Calculations on CaCuAs [I4$_1$md] with r2SCAN-L yield an electronic density of states near the Fermi level (within about 0.2 eV) of 0.260 states/eV per atom.
Calculations on Sc$_4$Ir$_2$Tl [R$\bar{3}$m] with N12 yield an electronic density of states near the Fermi level (within about 0.2 eV) of 0.621 states/eV per atom.
Calculations on Nb$_4$W$_5$ [I4/mmm] with DFT (r2SCAN) yield an electronic density of states near the Fermi level (within about 0.2 eV) of 0.575 states/eV per atom.
Calculations on Mn$_6$AlGe [P$\bar{6}$m2] with DFT (PBEsol) (remark: not the ground state) yield an electronic density of states near the Fermi level (within about 0.2 eV) of 1.510 states/eV per atom, a spin polarisation of the electronic states near the Fermi level of 56.02 %, a C$_{11}$ of 108.2 GPa, a C$_{12}$ of 360.1 GPa, a C$_{13}$ of 114.5 GPa and a C$_{33}$ of 368.3 GPa.
With vdW-DF-cx, we obtain for Ge$_3$C [Imm2] an electronic density of states near the Fermi level (within about 0.2 eV) of 0.075 states/eV per atom.
With AM05, we obtain for BaLa$_2$Ir [R$\bar{3}$m] an electronic density of states near the Fermi level (within about 0.2 eV) of 0.906 states/eV per atom.
With DFT-LDA, we obtain for Ti$_2$V$_2$SiGe [I4mm] an electronic density of states near the Fermi level (within about 0.2 eV) of 0.592 states/eV per atom.
With DFT (r2SCAN), we obtain for YReNi$_4$ [F$\bar{4}$3m] (on the lattice of YMnNi4) an electronic density of states near the Fermi level (within about 0.2 eV) of 0.782 states/eV per atom, a spin polarisation of the electronic states near the Fermi level of -67.53 % and a maximum atom-resolved spin moment of 1.975 μ_B.